Computed values

gallium nitride in #186, Ga primary knock-on atom (PKA), wurtzite phase, primary knock-on atom with 4 N nearest neighbors, 192-atom simulation cell, T = 0 K, initial velocity along [-0.73 1 -0.27 -0.28], 43° from the vector to a nearest neighbor, aimed 1.0 Å wide of the N atom 3.6 Å ahead, one 61.6 eV recoil event; r2SCAN molecular dynamics; kinetic energy of the primary knock-on atom at 58.05 fs: 1.31 eV; kinetic energy of the primary knock-on atom at 85.77 fs: 0.80 eV
boron nitride, N primary knock-on atom (PKA), hexagonal BN structure, atom with 3 B neighbours, 192 atoms at 0 K, lattice from r2SCAN+rVV10, recoil direction [0 -1 1 0.32] (63° from a bond), passing 1.2 Å from the B atom 2.6 Å along the path, one run with a 24.8 eV recoil; r2SCAN molecular dynamics; kinetic energy of the primary knock-on atom at 27.12 fs: 1.34 eV; kinetic energy of the primary knock-on atom at 38.7 fs: 1.34 eV; kinetic energy of the primary knock-on atom at 58.19 fs: 0.97 eV; kinetic energy of the primary knock-on atom at 86.5 fs: 0.26 eV; kinetic energy of the primary knock-on atom at 129.66 fs: 0.12 eV
indium phosphide in #216, In primary knock-on atom (PKA), one 14.3 eV recoil event along [0.34 0.92 -1] in a 144-atom cell at 0 K, 4-fold coordinated by P, launched 49° from the vector to a bonded neighbour, initial line of flight passing 1.0 Å from the In atom 4.0 Å ahead; r2SCAN molecular dynamics; kinetic energy of the primary knock-on atom at 7.5 fs: 13.83 eV; kinetic energy of the primary knock-on atom at 9.83 fs: 13.54 eV; kinetic energy of the primary knock-on atom at 14.58 fs: 12.81 eV; kinetic energy of the primary knock-on atom at 21.98 fs: 11.61 eV; kinetic energy of the primary knock-on atom at 35.14 fs: 9.78 eV; kinetic energy of the primary knock-on atom at 49.75 fs: 7.23 eV
silicon carbide in #186, Si primary knock-on atom (PKA), 4H, [1 -0.61 -0.39 0.7] PKA from one of the symmetry-inequivalent sites, CN = 4 (C), 192-atom box, 0 K, E$_{PKA}$ = 81 eV, 33° off a NN direction, impact parameter b = 0.7 Å for Si at 3.0 Å downrange, single run; r2SCAN molecular dynamics; kinetic energy of the primary knock-on atom at 415.01 fs: 0.02 eV
aluminum antimonide in #216, Al primary knock-on atom (PKA), one 7.57 eV recoil event along [0.34 0.92 -1] in a 144-atom cell at 0 K, 4-fold coordinated by Sb, launched 49° from the vector to a bonded neighbour, initial line of flight passing 1.1 Å from the Al atom 4.2 Å ahead; r2SCAN molecular dynamics; kinetic energy of the primary knock-on atom at 35.84 fs: 4.03 eV; kinetic energy of the primary knock-on atom at 54.35 fs: 2.40 eV; kinetic energy of the primary knock-on atom at 83.2 fs: 0.56 eV; kinetic energy of the primary knock-on atom at 122.16 fs: 0.12 eV; kinetic energy of the primary knock-on atom at 180.6 fs: 0.22 eV; kinetic energy of the primary knock-on atom at 273.12 fs: 0.09 eV
indium gallium arsenide InGaAs$_{2}$, Ga primary knock-on atom (PKA), CuAu-ordered zinc-blende lattice, recoiling atom coordinated by 4 As, 144-atom supercell at 0 K, launched roughly 3° away from [100] (51° from the nearest bonded neighbour), 1.9 Å impact parameter on the As atom 4.5 Å ahead, one trajectory, recoil energy 17.2 eV; r2SCAN molecular dynamics; kinetic energy of the primary knock-on atom at 650.26 fs: 0.08 eV
disilicon dinitride oxide, N primary knock-on atom (PKA), sinoite lattice with c < b < a, 3-fold Si-coordinated site, cell size 200 atoms, temperature 0 K, [0.71 -0.33 1] knock-on, 32° off the vector to a bonded neighbour, Si atom 1.4 Å ahead with a lateral offset of 0.9 Å, one simulation with 29.7 eV transferred to the struck atom; r2SCAN molecular dynamics; kinetic energy of the primary knock-on atom at 26.31 fs: 7.74 eV; kinetic energy of the primary knock-on atom at 38.43 fs: 4.80 eV; kinetic energy of the primary knock-on atom at 57.6 fs: 1.27 eV; kinetic energy of the primary knock-on atom at 87.22 fs: 1.43 eV; kinetic energy of the primary knock-on atom at 132.2 fs: 0.21 eV; kinetic energy of the primary knock-on atom at 196.45 fs: 0.22 eV
hafnium oxide, Hf primary knock-on atom (PKA), P2₁/c baddeleyite, a < b < c, β = 99°, CN = 7 (O), 192-atom box at 0 K, primary knock-on aimed ~3° off [001], 31° from any bond direction, straight-line track 1.1 Å from the O atom lying 1.8 Å ahead, E$_{PKA}$ = 39.1 eV, single trajectory; r2SCAN molecular dynamics; kinetic energy of the primary knock-on atom at 93.3 fs: 1.75 eV; kinetic energy of the primary knock-on atom at 139.5 fs: 0.05 eV; kinetic energy of the primary knock-on atom at 205.9 fs: 0.13 eV; kinetic energy of the primary knock-on atom at 308.85 fs: 0.04 eV; kinetic energy of the primary knock-on atom at 462.59 fs: 0.26 eV; kinetic energy of the primary knock-on atom at 695.09 fs: 0.21 eV